PBEsol ΔSCF on r2SCAN+rVV10 geometries predicts that an O atom (in C3NiO3; bonded to C, and to W of the surface; one of 2 alike) of the adsorbed product of the step Ni(CO)4 → Ni(CO)3* + CO* on adsorbate-free W(110) (at a coverage of 0.88/nm²) (remark: its lab check passed, but had no case like this; the product may have lower forms) has an O 1s core-level binding energy relative to E$_F$ (calibrated against one experimental peak) of 530.90 eV. HSE06 ΔSCF on r2SCAN+rVV10 geometries gives an O atom (bonded to C, and to Al of the surface) of intact adsorbed acetic acid on bare amorphous Al2O3 (coverage 0.90 per nm²) (remark: one small patch, and a learned potential made the glass; at best metastable, as a reacted form is lower) an O 1s core ionization energy (relative to the vacuum level of the surface with no adsorbate, calibrated using one experimental peak) of 539.41 eV and an O 1s core-level shift with respect to the substrate line of 2.58 eV.